Computed values

Calculations on a S atom occupying a Te lattice site (next to 3 Ti) in trigonal ordered Zr₀.₅Ti₀.₅SeTe (space group P3m1, no. 156) (substituted fraction x = 1/8) with vdW-DF-cx yield a DOS near EF (about ±0.4 eV) of 0.395 states/eV per atom.
Calculations on monoclinic Mo-Pt-Ag-Al compound Mo₁₂PtAg₂Al (space group P2/m, no. 10) with HSE06 yield a DOS near EF (about ±0.4 eV) of 0.591 states/eV per atom.
With vdW-DF3-opt1, we obtain for orthorhombic Ca-Au-Zn-Ga compound CaAuZn₂Ga (space group Fmm2, no. 42) a DOS near EF (about ±0.4 eV) of 0.447 states/eV per atom.
With HSE06, we obtain for a neutral Au-on-Pd antisite in PdAuO2 (space group P63/mmc) (32-atom cell) a DOS near EF (about ±0.4 eV) of 0.400 states/eV per atom.